DFT results

DFT-r2SCAN predicts that an atomically thin sheet of Bi2 S1 Te2 (space group R3̄m) (1L) has a conduction band minimum below the vacuum level of 4.35 eV.